Calculations on gaseous Fe(chd)(CO)3⁺ (doublet, cation of: tricarbonyl(1,3-cyclohexadiene)iron) with ωB97X-D3(BJ) yield a lowest spin population on any one carbonyl ligand from Hirshfeld analysis of 0.00 and a maximum Hirshfeld spin population on a single CO ligand of 0.03.

With DFT-r2SCAN, we obtain for (100) cleavage of TiSi2 (titanium silicide) (#63) (C49 structure, axes a < c < b, a cut that shares one atomic plane's atoms between the two sides, with 1 Ti and 1 Si per cell outermost on one side and 1 Ti and 3 Si per cell on the other) (remark: r2SCAN probably overstates the clean faces' magnetism; this cut was chosen for its relaxed work, and a flat one may break fewer bonds) a normal traction Tn at rigid opening δ = 0.15 Å of 15.5 GPa, a normal traction Tn at rigid opening δ = 0.3 Å of 24.9 GPa, a normal traction Tn at rigid opening δ = 0.45 Å of 29.5 GPa, a normal traction Tn at rigid opening δ = 0.6 Å of 30.4 GPa, a normal traction Tn at rigid opening δ = 0.8 Å of 27.9 GPa and a normal traction Tn at rigid opening δ = 1.05 Å of 22.2 GPa.

Calculations on oxygen vacancy near the HfO2/GaN(0001) interface (3.9 Å into the amorphous HfO2 from interface 2, the N face, (000-1), of GaN against HfO2, at a site bonded to 4 Hf, Fermi level at the VBM of GaN, against O2 molecules) with DFT-HSE06 (remark: one site in one model; not checked against measurements) yield an E_f (q = +1) of 3.49 eV and an E_f (q = 0) of 6.16 eV.

With HSE06 ΔSCF on r2SCAN+rVV10 geometries, we obtain for an O atom (in C6H16O4V; bonded to C and V; accepting an H bond from O; one of 2 alike) of the adsorbed product of the step O-VO(OiPr)2* + H2O → O-V(OH)2(OiPr)2* (earlier: VO(OiPr)3 binds at O-H and loses OiPr as iPrOH) on (101)-oriented α-cristobalite SiO2 with a single-silanol surface concentration of 4.9 × 10¹⁴ cm⁻² (coverage 0.61 per nm²) (remark: not checked against measurements; the product may have lower forms) a core-level O 1s binding-energy shift (relative to O bonded to C and V in gaseous VO(OiPr)3) of 0.58 eV.

Calculations on the aqueous cleavage of the Si-O bond of Si(OH)3-OB(OH)2 (a cluster model of borosilicate glass) by F⁻ with NH4⁺ (3 further explicit waters, etchant at 1 mol/L, its parts already together, associative path) with LC-ωPBE-D3(BJ)/SMD//B3LYP-D4 (remark: this method missed its lab check; the change with temperature is unreliable) yield a common logarithm of the transition-state theory (TST) rate per bond per second with 1 molar pre-associated etchant at 80 °C of 2.6.

With DFT-r2SCAN, we obtain for an In atom (bonded to 5 O; to 6 O without the defect; 3.50 Å from the defect) at interstitial H (charge -1; as a hydroxyl; nearest metals In at 2.7 Å, Zn at 2.7 Å, Ga at 2.8 Å, Zn at 2.8 Å and Zn at 3.3 Å) in amorphous phase of In-Ga-Zn-O with 5:1:6 cation stoichiometry (remark: not checked against measurements; a learned potential made the glass; it may ionize in a larger cell; metals trap two of the electrons, and in HSE06 such forms are almost never as stable as charge +1; without the cell's charged background, about 0.2 eV higher per unit of positive charge; with the core hole its sign may differ) an In 1s binding energy shift in the initial-state approximation, relative to the In mean in the pristine film of 0.27 eV and an In 1s binding energy shift without final-state effects, relative to the same atom in the absence of the defect of 0.37 eV.

Calculations on Ge–Si bond cleavage in Ge(SiH3)3-SiH3 (SiGe cluster model) by HF2⁻ and NH4⁺ in aqueous solution (3 further explicit waters, etchant at 1 mol/L, its parts already together, direct path with no adduct) with PBE0-D3(BJ)/SMD//B3LYP-D4 (remark: this method missed its lab check; the change with temperature is unreliable; ωB97M-V's barriers for Ge and SiGe are far above those from measured etch rates) yield a common logarithm of the transition-state theory (TST) rate per bond per second with 1 molar pre-associated etchant at 80 °C of -16.8.

Calculations on the reaction Al(CH3)2Cl* → Al(CH3)2* + Cl* on Al/Ni-terminated NiAl(110) with 2.4 dmap (1-dimethylamino-2-propoxide) per nm² preadsorbed (1.64 nm² cell, dmap: 1-dimethylamino-2-propoxide) with r2SCAN+rVV10//rev-vdW-DF2 (remark: the same calculation in rev-vdW-DF2 missed its lab check on clean surfaces' barriers; the layer has a lower arrangement that the search missed; the clean surface's cell may differ in width) yield a transition-state destabilisation relative to the clean surface, both energies referenced to the gas (positive = less stable) of 0.62 eV.

Calculations on gaseous RhO(Me-amd)(CO)2 (Me-amd: N,N'-dimethylacetamidinate) with PBE0-D3(BJ)//ωB97X-D3(BJ) (remark: a species has a lower, rearranged form) yield a singlet–triplet energy difference (triplet minus singlet) of 3.7 kJ/mol.

With DFT-r2SCAN, we obtain for a free-standing 1.09 nm thick (110) film of TaN (Fm-3m) (7 atomic layers, 300 K, current along [001]) (remark: not checked against measurements; magnetic here, unlike the bulk, perhaps spuriously) a Sharvin conductance per unit width with EF shifted by -0.2 eV of 12.1 G₀/nm, a Sharvin conductance per unit width with EF shifted by -0.1 eV of 11.6 G₀/nm, a Sharvin conductance per unit width with EF shifted by +0.1 eV of 10.2 G₀/nm and a Sharvin conductance per unit width with EF shifted by +0.2 eV of 9.27 G₀/nm.

With r2SCAN on a learned potential's geometries, we obtain for an extra H atom in amorphous W64B20N16 (mean over cells) (remark: a learned potential made the glass; too high, as those sites weren't relaxed in DFT) a median relative site energy vs. the most stable site, other sites only of 0.92 eV.

With DFT-r2SCAN, we obtain for a nickel atom occupying a lanthanum lattice site (Ni_La) in hexagonal La2O3 (#164) (net spin 4 μB at charge +1 and 3 μB at charge 0) (remark: the same atoms are lower as another defect; the host also self-traps holes; such energies were too low in their lab check) a vertical valence-band-to-defect transition energy, initial charge +1 of 0.88 eV.